With TASK, we obtain for N on C's site with added H near the interface of SiO2 on the polar faces of 4H-SiC (3.9 Å into the 4H-SiC from interface 1, the Si face, (0001), of 4H-SiC against SiO2) (remark: one site in one model; a metastable level in HSE06; the passivant doesn't stay bonded at the defect; its depth differs with its charge; the same calculation in HSE06 missed its lab check) a transition level above valence band of 4H-SiC (+2/+1) of 1.40 eV. With G0W0@ωB97X-D3(BJ)//ωB97X-D3(BJ), we obtain for gaseous Si(SH)4 (name: tetrakis(sulfanyl)silane) a binding energy of occupied level 7 (counted from the highest, with levels of like energy grouped) of 15.0 eV and a binding energy of occupied level 8 (counted from the highest, with levels of like energy grouped) of 16.9 eV. Calculations on I41/amd TiO2 (anatase) as a freestanding (101) slab 4 cation layers thick (2×1 cell, with 1 × (O replaced by 2 Cl) on each face per 39 Å² cell) with r²SCAN+rVV10 (remark: not checked against measurements; these methods wrongly put other TiO2 phases below rutile) yield an energy relative to the bulk rutile (P42/mnm) phase and free HCl and H2O at 0 K of 120.8 meV per cation and an energy of the crystal that it was cut from relative to the bulk rutile (P42/mnm) phase of -4.3 meV per cation. With RPBE//rev-vdW-DF2, we obtain for the CH3CH2I* → CH2CH2I* + H* step on rhodium(111) carrying 2.5 preadsorbed N,N'-dimethylacetamidinate (Me-amd) ligands per nm² (1.57 nm² cell, Me-amd: N,N'-dimethylacetamidinate) (remark: a reactant or product has no intact minimum) an energy of the transition state relative to the gas-phase reactant of 1.51 eV. With r²SCAN+rVV10, we obtain for the reaction F* + H* → HF(g) (recombinative desorption) at the two atoms of one dimer (Si-F and Si-H) on otherwise passivated Si(001)-(2×1):Cl surface (2.36 nm² cell) (remark: the saddle may be that of another motion) a zero-point correction to the activation barrier of 0.00 eV. Calculations on the reaction Ru(EtCp)2* + O* → Ru(cyclo[C(CHCH3)CHCHCHCH])(EtCp)* + OH* on Ru(10-11) with harmonic transition-state theory on optB88-vdW//rev-vdW-DF2 (remark: the same calculation in rev-vdW-DF2 missed its lab check on barriers; an adsorbate's ring lies on the surface, and has nearly left its metal; a lower path, on which other bonds change too, may exist; the barrier may be too low, as DFT didn't follow the whole path) yield a log10 of the backward rate constant in s⁻¹ (300 °C, per site at unit coverages) of -18.8. With r²SCAN on HSE06 geometries, we obtain for In on Hf's site next to interstitial Cu in monoclinic HfO2 in P21/c (charge -1, spin 1/2, about C1 symmetry, nucleus: O with 1 Cu at 1.97 Å, 2 Hf at 2.07 to 2.12 Å and 1 In at 2.20 Å, 1.97 Å from the atom with the most spin) (remark: this charge is never the stable one; in a test radical the isotropic part was over 25% off the all-electron value) an isotropic ¹⁷O hyperfine coupling a of -37.3 MHz and an axial ¹⁷O hyperfine coupling b (A∥ = a + 2b) of -13.4 MHz. With HSE06, we obtain for B on Ga's site next to Li on Ga's site in wurtzite GaN in P63mc (charge -1, spin 1/2, about C1 symmetry, nucleus: N with 1 B at 1.61 Å and 2 Ga at 2.01 to 2.02 Å, with the most spin) a net p spin on the atom (in its PAW sphere) of 0.536 electrons. Calculations on orthorhombic antipolar ZrO2 (space group No. 61, Pbca) containing magnesium on 6.25% and niobium on 12.5% of its cation sites (stress-free, one quasi-random Zr26Nb4Mg2O64 cell) with r2SCAN (remark: not checked against measurements) yield a theoretical band gap (counting any defect levels) of 3.17 eV. Calculations on a Sc–vacancy defect pair (Sc_Zr–Va_O) in monoclinic zirconium dioxide (charge +2, spin 1/2, on the O site with 3 Zr at a mean 2.09 Å, about C1 symmetry, nucleus: Zr with 7 O at 2.05 to 2.36 Å, 2.36 Å from the atom with the most spin) with DD-PBE0 on HSE06 geometries (remark: the isotropic part is numerically unsure by about 3 MHz; the isotropic part lacks core polarization) yield an isotropic ⁹¹Zr hyperfine coupling a of 7.81 MHz. With harmonic transition-state theory on optB88-vdW//rev-vdW-DF2, we obtain for the reaction Si3H8* → SiH3SiHSiH3* + H* on Ni-terminated δ-Ni2Si(100) (axes b < a < c) precovered with 5.7 Cl per nm² (1.05 nm² cell) (remark: the same calculation in rev-vdW-DF2 missed its lab check on clean surfaces' barriers) a log10 of the backward rate constant in s⁻¹ (300 °C, per site at unit coverages) of 7.4 and a log10 of the reaction probability per collision from the gas (300 °C, if the layer doesn't block it) of 0.0. With HSE06, we obtain for Sr on Ga's site in beta-Ga2O3 in C2/m (on the Ga site with 6 O neighbours at a mean 2.00 Å, net spin 1 μB at charge +2 and 2 μB at charge +1) (remark: the same atoms are lower as another defect; the spin is unsure; may be a broken-symmetry spin state; such energies were too low in their lab check) a vertical emission energy if radiative (electron capture at charge +2) of 2.44 eV. With ωB97X-D3(BJ), we obtain for gaseous MgCp(iPr)⁻ (doublet, anion of: (cyclopentadienyl)(isopropyl)magnesium) (remark: the ion is at best metastable) a zero-point energy of 4.758 eV. With HSE06, we obtain for a Mn-on-Sn substitution in cassiterite (stannic oxide) (charge -1, spin 2, about C2h symmetry, nucleus: Sn with 6 O at 2.00 to 2.08 Å, 3.71 Å from the atom with the most spin, mean of 2 alike) a net spin on the atom (in its Voronoi cell) of 0.003 electrons, a net s spin on the atom (in its PAW sphere) of 0.002 electrons, a net p spin on the atom (in its PAW sphere) of 0.002 electrons and a net d spin on the atom (in its PAW sphere) of 0.001 electrons. Calculations on a C–vacancy defect pair (C_B–Va_N) in h-boron nitride (at the measured lattice, charge -1, spin 1/2, about C1 symmetry, nucleus: C with 2 B at 1.55 to 1.71 Å and 1 N at 1.60 Å, part of the defect and with the most spin) with PBEsol on HSE06 geometries (remark: this charge is never the stable one) yield an isotropic ¹³C hyperfine coupling a of 49.8 MHz, an axial ¹³C hyperfine coupling b (A∥ = a + 2b) of 50.4 MHz and a net spin on the atom (in its Voronoi cell) of 0.536 electrons. Calculations on Y on In's site in InAlP2 in P-4m2 (with the pure elements as reservoirs) with rev-vdW-DF2 with HSE06 band edges (remark: not checked against measurements) yield a formation energy with Fermi level in mid gap of -1.05 eV and a most stable charge with Fermi level in mid gap of 0.00 e. Calculations on Ni interstitial in a-Al3O3N (charge +1, Fermi level at mid-gap, mean over cells' lowest sites) with r2SCAN (remark: not checked against measurements; a learned potential made the glass; the glass settled further in some cells) yield a solution energy (against bulk Ni) of 1.85 eV and a solution energy (against a free Ni atom) of -2.74 eV. Calculations on Mo(CH2CHCH2)4 on Mo(110) with 9.1 preadsorbed O atoms per nm² (1.75 nm² cell) with r²SCAN+rVV10//rev-vdW-DF2 (remark: the same calculation in rev-vdW-DF2 missed its lab check on clean surfaces) yield an adsorption energy (negative if bound) of -1.75 eV. With binary-encounter-Bethe (BEB) theory on G0W0 levels//ωB97X-D3(BJ), we obtain for gaseous BMe(OtBu) (name: (tert-butoxo)(methyl)boron) (remark: not checked against measurements) a total electron-impact ionization cross section at 8 eV of 0.112 Å², a total electron-impact ionization cross section at 10 eV of 0.404 Å², a total electron-impact ionization cross section at 12 eV of 0.719 Å², a total electron-impact ionization cross section at 15 eV of 2.19 Å², a total electron-impact ionization cross section at 20 eV of 6.28 Å² and a total electron-impact ionization cross section at 30 eV of 12.3 Å². With r²SCAN+rVV10, we obtain for the band of the skeletal bend at CH bonded to two C and Hf (the lower in wavenumber of 2 such; 4 modes per cell) at the reacting site after the step O-H* + HfCp2Cl2 → O-Hf(C5H5)2Cl* + HCl on (101) surface of α-cristobalite SiO2 with 4.9 Q³ silanols/nm² (1.6 nm² cell) (remark: not checked against measurements; the product may have lower forms) an infrared intensity (per cell, field normal to the surface) of 0.5 km/mol. With r2SCAN, we obtain for an O atom (bonded to 2 Ga at 1.82 to 1.85 Å) in amorphous mixed oxide of indium, gallium and zinc in the atomic proportions 1:4:1 (defect-free, quenched sample 6) (remark: such values missed their lab check; a learned potential made the glass; the sign means little, as η is near 1) a quadrupole coupling C_Q of ¹⁷O of -4.80 MHz and a field-gradient asymmetry η of 0.97. Calculations on one H2 molecule on a freestanding defect-free 1H-WS2 single layer with r²SCAN+rVV10 (remark: r2SCAN+rVV10 missed its lab check on the few such cases measured; assumes that the spin changes freely; the gas bonds to the opening on its way, and may stay there; the molecule splits and forms again on the way) yield a barrier to pass through the sheet from its physisorption well of 5.33 eV. Calculations on an F atom (in F4W; bonded to W, and to Co of the surface; one of 2 alike) of the adsorbed product of the step WF5* → WF4* + F* (earlier: WF6 dissociates at its bond to F) on clean Co(0001) (coverage 1.19 per nm²) with r²SCAN ΔSCF on r²SCAN+rVV10 geometries (remark: its lab check passed, but had no case like this; the product may have lower forms) yield a core-level F 1s binding energy (from the Fermi level, calibrated to one measured line) of 684.63 eV. With HSE06, we obtain for wurtzite GaN with Be on 25% of the cation sites and Zr on 25% of the cation sites (stress-free, one quasi-random Ga24Be12Zr12N48 cell) (remark: not checked against measurements) an electromechanical coupling kt² of 7.3 %.